Computed values

compound  symmetry  case  method  remark  result
rhombohedral Mo₃Fe₃Ga₂  No. 166  -  GGA-PBEsol  -  unit-cell parameter a 4.190 Å; unit cell dimension c 20.53 Å; density 9.493 g/cc; ⟨dNN⟩ 2.493 Å
monoclinic WMo₃S₄Se₄  No. 6  biaxial ε∥ = -1%, (001) plane  HSE06@PBE  -  computed band gap 1.22 eV
AgCu2Sn  R-3m  -  r²SCAN  -  DOS within ~0.2 eV of EF 0.218 states/eV per atom
BaMgSe2  R-3m  at 6 GPa  PBE+D4  -  computed band gap 1.37 eV
orthorhombic Sr₂SI₂  No. 72  -  HSE06@PBE  -  computed band gap 4.08 eV
trigonal AuBiTe₂  No. 156  -  DFT-LDA  doubtful: it includes the strain energy of another functional's geometry  ΔHf 0.08 eV per atom
GaAl4P5  Cm  +2% biaxial strain in the (001) plane  GGA-PBEsol  -  computed Eg^dir 1.691 eV
hexagonal GeC  No. 194  initial space group P63/mmc  GFN1-xTB (tight binding)  doubtful: it relaxed to a cell whose proportions differ from the given one's by over 8%  cell volume per atom 20.7 Å3/atom
Mn2NiAgSb2  R3m  on the lattice of Mn2NiCuSb2  GGA-PBEsol  -  net magnetization 1.43 μB/atom
GaAlP2  P-4m2  -  GFN1-xTB (tight binding)  -  polycrystalline shear modulus in the Voigt-Reuss-Hill approximation 37.54 GPa; polycrystalline Young's modulus (Hill) 95.41 GPa; C11 126.3 GPa; C12 30.40 GPa; C13 51.91 GPa; C33 103.5 GPa
monoclinic Hg₇SeSTe₅  No. 8  (001)-plane biaxial strain: +1.5%, cell clamped out of plane  Stillinger-Weber (force field)  -  elastic strain energy 4.529 meV per atom; average in-plane stress (σxx + σyy)/2 (tensile > 0) 1.503 GPa
hexagonal VNb₅N₆  No. 187  (112̄0)-plane biaxial strain: +2%, cell clamped out of plane  WC  -  computed band gap 0.00 eV